Computed values

TlAlBi2 (P4/mmm) was studied in PET-OMAD-S (machine-learned potential), where its bulk modulus equals 50 GPa.
Within PET-OMAD-S+D3(BJ) (machine-learned potential), Ga2AlP3 (I-4m2) is found to have a bulk modulus of 85 GPa.